DFT results

Calculations on the (11-20) surface plane of Ca5Ba3Na2B6N12 (No. 166) with DFT (r2SCAN) (remark: may be polar) yield a surface energy of 1.09 J m⁻².
Calculations on the (100) surface plane of Sn3HfMg2I14 (No. 1) with DFT (r2SCAN) yield a surface energy of 0.12 J m⁻².
Calculations on the (101) surface plane of AlZn2SbTe2 (No. 9) with r2SCAN+rVV10 yield a surface energy of 0.55 J m⁻².
Calculations on the (110) surface of LiRe2Al (F-43m) with DFT (r2SCAN) yield a surface energy of 2.46 J m⁻².
With r2SCAN+rVV10, we obtain for the (001) surface of K2ZrGe2O7 (C2/c) a surface energy of 1.20 J m⁻².
With DFT (r2SCAN), we obtain for the (120) surface plane of Co6HfScB4 (No. 47) a surface energy of 2.74 J m⁻².
With DFT (r2SCAN), we obtain for the (1-12) surface plane of Y7Li3Ge2S8 (No. 2) a surface energy of 0.61 J m⁻².
Calculations on the (0001) surface plane of GaV2C (No. 194) with DFT (r2SCAN) yield a surface energy of 2.47 J m⁻².
With DFT (r2SCAN), we obtain for the (001) surface of TlLa16Ir15O48 (P-1) (remark: may be polar) a surface energy of 1.26 J m⁻².
With r2SCAN+rVV10, we obtain for the (2-1-13) surface of W3Te4 (R-3) a surface energy of 0.57 J m⁻².
With DFT (r2SCAN), we obtain for the (101) surface of Rh3In6Te (Fmm2) a surface energy of 0.94 J m⁻².
Calculations on the (103) surface plane of ZnSrPF (No. 129) with DFT (r2SCAN) yield a surface energy of 0.77 J m⁻².